Relaxed structures from a DFT study of Si on P's site at the P core of the perfect 60° dislocation in GaP (F-43m)

They can include metastable forms and reference structures, such as a clean host or a free molecule. Learned potentials proposed many of the starting structures, and made any amorphous part.

The defect in the dipole's cell (Ga288P287Si, charge +1), relaxed in r2SCAN:
576
Lattice="18.2202 -18.9769 -0.8794 21.7806 18.9769 0.4988 0 0 15.4207" pbc="T T T"
P 23.849 -0.412 -0.216
P 22.12 -3.561 0.008
Ga 17.627 -2.764 -0.011
Ga 24.336 -2.755 0.012
P 20.067 -6.719 0.143
Ga 22.284 -5.93 0.129
P 15.477 -3.601 0.068
Ga 11.159 -2.934 0.106
P 19.853 -16.208 0.19
Ga 15.507 -15.424 0.241
Ga 22.136 -15.404 0.196
P 22.297 -13.033 0.22
Ga 24.567 -12.267 0.248
Ga 17.867 -12.25 0.241
P 17.907 -9.887 0.239
P 24.62 -9.872 0.221
Ga 20.122 -9.086 0.202
P 26.878 -6.643 0.197
Ga 15.639 -5.955 0.193
P 29.166 -3.29 0.18
P 15.655 -13.067 0.296
Ga 26.874 -9.065 0.264
P 13.487 -6.826 0.347
Ga 29.132 -5.752 0.26
Ga 13.536 -9.149 0.351
P 11.332 -9.906 0.474
Ga 31.624 -2.632 0.471
Ga 9.107 -6.118 0.565
P 38.893 -0.42 0.633
P 6.885 -6.782 0.674
P 9.091 -3.816 0.665
P 32.251 -0.312 0.703
Ga 34.563 0.423 0.664
Ga 4.98 -2.748 0.836
P 35.064 2.756 0.8
Ga 33.121 6.759 0.917
P 5.548 -0.42 1.03
Ga 1.17 0.425 1.012
Ga 30.905 3.807 0.961
P 30.895 6.103 1.016
Ga 7.889 0.351 1.093
P 8.498 2.665 1.119
P 28.748 3.002 1.115
Ga 28.669 9.878 1.113
P 10.881 5.814 1.239
Ga 26.499 6.806 1.194
P 13.135 9.1 1.244
P 26.463 9.131 1.21
Ga 10.924 3.385 1.287
P 24.338 5.951 1.308
Ga 13.136 6.682 1.3
P 19.876 9.085 1.333
Ga 15.393 9.887 1.311
Ga 22.092 9.887 1.306
P 22.146 12.249 1.333
P 15.452 12.277 1.313
Ga 24.361 13.066 1.292
P 15.63 2.75 1.436
Ga 24.464 3.602 1.368
P 17.699 5.925 1.37
Ga 19.917 6.719 1.362
Ga 17.724 13.039 1.353
P 17.918 15.407 1.411
P 24.532 15.426 1.37
Ga 20.204 16.214 1.418
P 13.822 -0.474 1.526
P 22.315 2.755 1.46
Ga 17.849 3.556 1.455
Ga 15.995 0.391 1.598
P 20.529 -0.417 1.695
P 27.157 -0.338 1.709
Ga 22.698 0.409 1.674
P 18.758 -3.568 1.937
Ga 14.317 -2.799 1.949
Ga 20.946 -2.765 1.906
P 25.572 -3.509 1.983
Ga 27.827 -2.653 2.036
Ga 29.07 0.869 1.963
Ga 18.787 -15.405 2.125
Ga 21.192 -12.242 2.148
P 21.243 -9.87 2.133
Ga 23.482 -9.085 2.139
P 16.746 -6.738 2.122
P 23.447 -6.704 2.074
Ga 18.936 -5.929 2.062
Ga 25.683 -5.892 2.101
P 12.198 -3.653 2.128
P 16.544 -16.236 2.156
P 18.954 -13.041 2.162
Ga 14.602 -12.253 2.237
P 27.996 -9.902 2.213
Ga 16.811 -9.092 2.17
P 30.266 -6.608 2.219
Ga 12.353 -5.989 2.241
P 14.622 -9.915 2.263
Ga 10.227 -9.151 2.415
Ga 32.557 -5.88 2.356
P 32.715 -3.494 2.406
P 10.197 -6.841 2.467
Ga 35.064 -2.751 2.465
Ga 5.847 -5.97 2.63
P 35.576 -0.417 2.581
Ga 37.865 0.4 2.571
P 5.941 -3.629 2.73
Ga 8.152 -2.971 2.655
Ga 31.361 0.69 2.673
Ga 34.101 3.64 2.746
P 34.177 5.967 2.824
P 2.22 -0.398 2.926
P 31.899 2.961 2.858
P 8.781 -0.704 3.001
Ga 4.513 0.416 2.96
P 5.015 2.756 2.997
Ga 7.361 3.49 3.048
Ga 29.805 6.838 2.965
P 29.775 9.148 3.019
Ga 27.651 3.762 3.064
P 7.466 5.883 3.062
P 27.61 6.073 3.104
Ga 9.746 6.649 3.147
P 12.18 2.64 3.241
P 14.308 5.904 3.249
Ga 23.231 6.74 3.24
P 16.522 9.088 3.246
P 23.187 9.094 3.225
Ga 12.009 9.936 3.153
Ga 25.38 9.912 3.154
P 25.416 12.254 3.2
P 25.572 2.806 3.301
Ga 14.42 3.518 3.327
P 21.04 5.926 3.293
Ga 16.549 6.708 3.285
Ga 18.763 9.873 3.261
P 18.826 12.243 3.277
Ga 21.067 13.044 3.271
P 21.263 15.406 3.334
Ga 23.509 16.24 3.315
Ga 12.645 0.279 3.387
P 19.002 2.755 3.405
Ga 21.19 3.565 3.374
P 17.174 -0.416 3.574
P 23.848 -0.41 3.641
Ga 19.357 0.4 3.576
Ga 25.979 0.482 3.592
Ga 17.601 -2.759 3.83
P 15.445 -3.592 3.899
P 22.119 -3.559 3.862
Ga 24.335 -2.753 3.867
P 19.859 -16.209 4.043
Ga 22.144 -15.41 4.048
P 20.066 -6.717 3.997
Ga 15.625 -5.944 4.039
Ga 22.283 -5.928 3.984
P 29.164 -3.292 4.035
Ga 15.506 -15.424 4.094
P 15.656 -13.067 4.148
P 22.3 -13.037 4.075
Ga 24.571 -12.276 4.105
Ga 17.866 -12.247 4.093
P 17.908 -9.885 4.092
P 24.622 -9.878 4.077
Ga 20.122 -9.084 4.056
Ga 26.874 -9.067 4.122
P 26.878 -6.645 4.054
Ga 29.131 -5.754 4.116
P 10.685 -0.669 4.118
Ga 13.52 -9.109 4.183
P 13.455 -6.773 4.158
Ga 11.195 -2.943 4.151
P 11.327 -9.89 4.321
Ga 31.62 -2.633 4.326
Ga 9.104 -6.127 4.428
P 6.884 -6.782 4.537
P 9.104 -3.835 4.547
P 38.905 -0.422 4.486
Ga 34.558 0.425 4.517
P 32.247 -0.312 4.557
Ga 4.991 -2.751 4.689
P 35.063 2.756 4.654
Ga 30.907 3.812 4.814
Ga 33.121 6.772 4.768
P 5.541 -0.431 4.888
Ga 7.887 0.313 4.919
Ga 1.188 0.422 4.862
P 30.897 6.109 4.869
P 8.497 2.64 4.979
P 28.75 3.006 4.97
Ga 26.499 6.807 5.049
Ga 28.669 9.88 4.969
Ga 10.914 3.339 5.126
P 10.882 5.788 5.09
P 13.133 9.093 5.099
P 26.463 9.132 5.065
Ga 24.366 13.066 5.145
Ga 24.462 3.601 5.223
P 17.696 5.922 5.225
P 24.338 5.951 5.163
Ga 13.129 6.671 5.155
Ga 19.915 6.717 5.217
P 19.876 9.083 5.188
Ga 15.39 9.882 5.166
Ga 22.093 9.887 5.16
P 22.15 12.248 5.187
P 15.452 12.273 5.168
Ga 17.724 13.037 5.208
P 24.542 15.423 5.223
P 15.624 2.738 5.29
P 22.313 2.755 5.316
Ga 17.841 3.553 5.31
P 17.921 15.405 5.266
Ga 20.208 16.213 5.272
P 13.864 -0.495 5.407
P 20.513 -0.417 5.544
Ga 16.018 0.382 5.471
Ga 22.686 0.408 5.526
P 27.161 -0.336 5.563
P 18.746 -3.566 5.78
P 25.572 -3.508 5.837
Ga 14.347 -2.808 5.824
Ga 20.936 -2.764 5.755
Ga 29.073 0.873 5.82
P 23.447 -6.702 5.926
Ga 18.93 -5.927 5.911
Ga 27.828 -2.652 5.891
P 16.544 -16.238 6.006
Ga 18.786 -15.403 5.974
P 18.953 -13.039 6.013
Ga 21.191 -12.239 5.998
P 21.243 -9.869 5.985
Ga 16.807 -9.09 6.02
Ga 23.482 -9.084 5.99
P 16.739 -6.735 5.967
Ga 25.683 -5.891 5.956
Ga 14.599 -12.244 6.08
P 14.614 -9.904 6.092
P 27.996 -9.915 6.068
P 30.265 -6.613 6.074
Ga 12.373 -6.046 6.118
P 12.258 -3.726 6.07
Ga 32.555 -5.884 6.21
Ga 10.226 -9.159 6.274
P 10.2 -6.852 6.329
P 32.713 -3.497 6.258
Ga 35.06 -2.753 6.316
P 35.572 -0.419 6.43
Ga 37.858 0.4 6.414
Ga 5.846 -5.969 6.49
Ga 8.151 -2.968 6.526
Ga 31.365 0.693 6.527
P 5.94 -3.629 6.593
Ga 34.102 3.643 6.599
P 31.901 2.964 6.711
P 34.176 5.971 6.673
P 2.224 -0.399 6.787
Ga 4.522 0.41 6.818
Ga 29.805 6.835 6.82
P 8.785 -0.704 6.897
P 5.013 2.751 6.855
Ga 7.362 3.469 6.904
Ga 27.65 3.762 6.918
P 7.467 5.868 6.92
P 29.774 9.143 6.875
P 27.609 6.072 6.959
Ga 9.749 6.629 6.998
Ga 12.007 9.929 7.007
Ga 25.38 9.911 7.009
P 12.172 2.618 7.093
P 14.303 5.893 7.104
P 21.038 5.924 7.148
Ga 16.544 6.702 7.14
Ga 23.229 6.739 7.095
P 16.519 9.083 7.101
P 23.186 9.093 7.08
Ga 18.761 9.871 7.116
P 18.826 12.241 7.131
P 25.415 12.252 7.057
Ga 21.068 13.043 7.125
Ga 12.626 0.257 7.237
P 25.571 2.805 7.155
Ga 14.411 3.504 7.18
Ga 21.187 3.563 7.229
P 21.267 15.406 7.189
Ga 23.516 16.239 7.168
P 18.999 2.753 7.26
P 17.18 -0.422 7.447
Ga 19.36 0.399 7.44
Ga 25.979 0.481 7.443
P 23.847 -0.411 7.49
P 22.116 -3.56 7.711
Ga 17.619 -2.765 7.692
Ga 24.333 -2.754 7.72
P 20.064 -6.718 7.847
Ga 22.281 -5.928 7.835
P 15.468 -3.602 7.769
P 19.85 -16.207 7.894
Ga 15.507 -15.425 7.944
Ga 22.133 -15.4 7.895
P 22.295 -13.03 7.926
Ga 17.866 -12.249 7.946
P 17.906 -9.886 7.942
P 24.62 -9.875 7.928
Ga 20.12 -9.085 7.908
P 26.878 -6.645 7.907
Ga 15.636 -5.955 7.899
P 29.165 -3.291 7.89
P 15.655 -13.068 7.992
Ga 24.567 -12.27 7.952
Ga 13.533 -9.148 8.038
Ga 26.874 -9.068 7.973
P 13.481 -6.823 8.018
Ga 29.132 -5.753 7.97
Ga 11.193 -2.965 8.027
P 10.688 -0.693 8.02
P 11.33 -9.903 8.176
Ga 31.623 -2.633 8.179
Ga 9.105 -6.139 8.289
P 38.883 -0.421 8.334
P 6.884 -6.789 8.393
P 9.1 -3.847 8.415
P 32.252 -0.312 8.411
Ga 34.564 0.424 8.37
Ga 4.988 -2.751 8.548
P 35.064 2.757 8.506
Ga 33.12 6.762 8.623
Ga 1.154 0.427 8.7
Ga 30.906 3.808 8.669
P 30.895 6.103 8.724
P 5.54 -0.432 8.761
Ga 7.907 0.295 8.824
P 28.749 3.001 8.823
Ga 28.668 9.873 8.825
P 8.494 2.629 8.851
P 10.882 5.771 8.949
Ga 26.498 6.804 8.904
P 26.462 9.129 8.921
Ga 10.909 3.315 8.982
P 24.337 5.95 9.017
Ga 13.126 6.662 9.009
P 13.131 9.086 8.954
P 19.873 9.079 9.043
Ga 15.388 9.879 9.02
Ga 22.09 9.884 9.015
P 22.147 12.246 9.043
P 15.449 12.27 9.023
Ga 24.363 13.063 9.001
P 15.616 2.726 9.147
Ga 24.463 3.601 9.078
P 17.692 5.915 9.08
Ga 19.911 6.713 9.072
Ga 17.721 13.035 9.061
P 17.914 15.403 9.118
P 24.54 15.421 9.081
Ga 20.198 16.212 9.12
P 22.314 2.754 9.169
Ga 17.836 3.544 9.166
P 13.834 -0.513 9.3
Ga 16.001 0.368 9.337
P 20.529 -0.419 9.398
P 27.157 -0.339 9.417
Ga 22.697 0.408 9.38
P 18.761 -3.571 9.639
Ga 20.947 -2.767 9.612
P 25.57 -3.509 9.691
Ga 14.364 -2.819 9.69
Ga 27.826 -2.653 9.745
Ga 29.071 0.866 9.669
Ga 18.785 -15.404 9.831
P 21.24 -9.869 9.84
Ga 23.48 -9.084 9.844
P 16.75 -6.743 9.825
P 23.444 -6.703 9.78
Ga 18.938 -5.932 9.768
Ga 25.681 -5.892 9.809
P 16.541 -16.234 9.863
P 18.951 -13.04 9.869
Ga 14.605 -12.265 9.935
Ga 21.189 -12.24 9.855
P 14.627 -9.931 9.947
P 27.995 -9.911 9.92
Ga 16.813 -9.099 9.876
P 30.265 -6.611 9.928
P 12.292 -3.794 9.895
Ga 12.386 -6.109 9.963
Ga 10.227 -9.178 10.129
Ga 32.555 -5.882 10.065
P 32.713 -3.495 10.114
P 10.2 -6.873 10.186
Ga 35.062 -2.751 10.173
Ga 5.844 -5.978 10.346
P 35.573 -0.417 10.289
Ga 37.861 0.402 10.276
Ga 8.156 -2.997 10.402
Ga 31.363 0.689 10.38
P 5.938 -3.635 10.451
Ga 34.102 3.637 10.454
P 34.177 5.964 10.529
P 2.169 -0.396 10.623
Ga 4.433 0.433 10.627
P 31.899 2.96 10.566
P 4.996 2.761 10.7
Ga 29.803 6.826 10.675
P 29.772 9.133 10.729
Ga 7.346 3.493 10.752
Ga 27.65 3.756 10.773
P 7.459 5.885 10.769
P 27.607 6.066 10.814
Ga 9.744 6.636 10.845
P 8.77 -0.733 10.868
Ga 23.23 6.738 10.949
P 23.185 9.092 10.935
Ga 12.007 9.931 10.859
Ga 25.378 9.908 10.864
P 25.412 12.25 10.913
P 12.161 2.598 10.972
P 25.571 2.803 11.01
Ga 14.412 3.495 11.042
P 14.299 5.884 10.96
P 21.039 5.924 11.002
Ga 16.542 6.697 10.995
P 16.516 9.079 10.956
Ga 18.758 9.868 10.97
P 18.82 12.238 10.985
Ga 21.06 13.04 10.977
P 21.249 15.403 11.039
Ga 23.49 16.237 11.011
P 19.003 2.752 11.114
Ga 21.191 3.564 11.083
Ga 12.711 0.268 11.201
P 17.206 -0.425 11.292
P 23.849 -0.413 11.348
Ga 19.379 0.399 11.289
Ga 25.98 0.48 11.3
Ga 17.633 -2.767 11.548
P 15.486 -3.61 11.626
P 22.119 -3.561 11.571
Ga 24.336 -2.755 11.576
P 20.066 -6.719 11.707
Ga 22.283 -5.93 11.693
P 29.164 -3.291 11.745
P 19.851 -16.207 11.753
Ga 15.507 -15.424 11.805
Ga 22.134 -15.404 11.755
P 22.295 -13.033 11.784
Ga 24.565 -12.267 11.809
Ga 17.866 -12.25 11.804
P 17.906 -9.888 11.803
P 24.619 -9.872 11.784
Ga 20.121 -9.086 11.766
Ga 26.873 -9.066 11.827
P 26.877 -6.644 11.761
Ga 15.645 -5.965 11.754
Ga 29.131 -5.754 11.825
P 15.654 -13.067 11.858
Ga 13.543 -9.179 11.889
P 13.501 -6.862 11.864
Ga 11.245 -3.186 11.867
P 10.773 -0.885 11.91
P 11.332 -9.911 12.034
Ga 31.621 -2.633 12.036
P 6.874 -6.806 12.248
Ga 9.1 -6.18 12.15
P 38.892 -0.42 12.197
Ga 34.561 0.424 12.228
P 9.091 -3.89 12.284
P 32.247 -0.312 12.267
Ga 4.948 -2.754 12.382
P 35.063 2.756 12.364
Ga 30.906 3.804 12.525
Ga 33.121 6.755 12.479
P 5.41 -0.412 12.556
Ga 1.168 0.426 12.573
Ga 7.67 0.35 12.624
P 30.895 6.099 12.58
P 8.453 2.638 12.689
P 28.749 3 12.68
Ga 28.662 9.859 12.679
Ga 10.9 3.348 12.844
P 10.874 5.789 12.8
Ga 26.496 6.798 12.758
P 13.131 9.092 12.808
P 26.456 9.121 12.776
Ga 24.463 3.598 12.933
P 17.698 5.922 12.935
P 24.335 5.946 12.873
Ga 13.128 6.67 12.863
Ga 19.916 6.717 12.926
P 19.874 9.082 12.898
Ga 15.39 9.882 12.875
Ga 22.089 9.884 12.869
P 22.14 12.246 12.896
P 15.45 12.273 12.877
Ga 17.722 13.037 12.917
Ga 24.353 13.062 12.852
P 24.509 15.421 12.925
P 15.631 2.735 13.005
P 22.314 2.752 13.025
Ga 17.847 3.553 13.019
P 17.916 15.405 12.975
Ga 20.202 16.214 12.981
P 13.916 -0.488 13.185
Ga 16.067 0.382 13.187
Ga 22.696 0.407 13.237
P 20.527 -0.419 13.258
P 27.159 -0.338 13.274
P 18.761 -3.57 13.501
P 25.572 -3.509 13.548
Ga 14.378 -2.824 13.537
Ga 20.948 -2.767 13.471
Ga 29.073 0.867 13.528
P 23.446 -6.702 13.638
Ga 18.937 -5.932 13.627
Ga 27.827 -2.654 13.602
P 16.543 -16.235 13.721
Ga 18.786 -15.404 13.69
P 18.952 -13.04 13.726
Ga 21.19 -12.241 13.712
P 21.242 -9.87 13.698
Ga 16.81 -9.097 13.736
Ga 23.481 -9.083 13.702
P 16.747 -6.742 13.688
Ga 25.682 -5.892 13.665
Ga 14.603 -12.255 13.801
P 14.62 -9.918 13.823
P 27.995 -9.905 13.775
P 30.265 -6.609 13.783
Ga 12.418 -6.176 13.818
P 12.352 -3.884 13.756
Ga 32.556 -5.881 13.92
Ga 10.225 -9.184 13.988
P 10.211 -6.881 14.045
P 32.714 -3.495 13.97
Ga 35.063 -2.752 14.03
P 35.574 -0.417 14.144
Ga 37.861 0.401 14.134
Ga 5.821 -5.996 14.194
Ga 8.055 -2.998 14.224
Ga 31.364 0.691 14.238
P 5.866 -3.659 14.286
Si 10.692 -0.837 14.299
Ga 34.102 3.638 14.312
P 31.9 2.962 14.423
P 34.177 5.966 14.388
P 8.5 -0.684 14.517
P 2.201 -0.397 14.5
Ga 4.485 0.427 14.535
Ga 29.802 6.824 14.532
P 5.003 2.762 14.565
Ga 7.346 3.497 14.608
Ga 27.649 3.757 14.629
P 7.46 5.888 14.627
P 29.77 9.132 14.586
P 27.606 6.067 14.67
Ga 9.742 6.645 14.704
Ga 12.008 9.934 14.715
Ga 25.371 9.9 14.719
P 12.194 2.707 14.825
P 14.317 5.922 14.813
Ga 23.229 6.735 14.805
P 16.525 9.096 14.812
P 23.18 9.088 14.79
Ga 18.765 9.877 14.826
P 18.826 12.245 14.842
P 25.395 12.239 14.765
Ga 21.066 13.045 14.835
P 25.57 2.803 14.866
Ga 14.444 3.545 14.896
Ga 21.192 3.564 14.939
P 21.038 5.924 14.858
Ga 16.557 6.719 14.85
P 21.259 15.407 14.899
Ga 23.503 16.24 14.879
Ga 12.626 0.373 14.977
P 19.005 2.754 14.97
P 17.206 -0.42 15.161
Ga 19.38 0.402 15.153
Ga 25.98 0.479 15.156
